| Formula | Symmetry | Case | Theory | Remark | Result |
|---|---|---|---|---|---|
| BaRh₂Sb₂ | I4/mmm | - | HISS | - | theoretical band gap 0.00 eV |
| TaAlRu₄ | F4̄3m | - | HISS | - | volume 14.7 Å³ per atom |
| Mo2Si | I4/mmm | - | rVV10 | - | density of states within about 0.2 eV of the Fermi level 0.727 states/eV per atom; mean Fermi velocity 3.919 10⁵ m/s |
| TaAu₅ | Cmmm | - | MACE-MPA-0 (machine-learned potential) | doubtful: it relaxed to a cell whose proportions differ from the given one's by over 8% | shear modulus (Hill average) 27.81 GPa; Young's modulus (Hill average) 78.60 GPa; Poisson's ratio (Hill average) 0.413; longitudinal speed of sound in a polycrystal 3.232 km/s; transverse speed of sound in a polycrystal 1.244 km/s; elastic Debye temperature 160.4 K |
| SrMg₂P₂ | P3̄m1 | +2.4% strain applied along the [0001] axis | r²SCAN | - | lattice constant a 4.276 Å; lattice constant c 7.431 Å; density 2.797 g/cm³; mean distance to the nearest neighbour 2.705 Å; shortest distance from Mg to its first shell of neighbours 2.588 Å; longest distance from Mg to its first shell of neighbours 2.670 Å |
| ScNbW₄ | F4̄3m | - | LDA | - | density of states within about 0.2 eV of the Fermi level 0.403 states/eV per atom |
| CaIrRh | Imma | same cell size and shape as SrIrRh | MS-B86bl | - | density of states within about 0.2 eV of the Fermi level 1.034 states/eV per atom |
| La₃Zn₂Si | P4/mmm | - | SevenNet-l3i5 (machine-learned potential) | without LO-TO splitting | highest zone-center phonon 221 cm⁻¹ |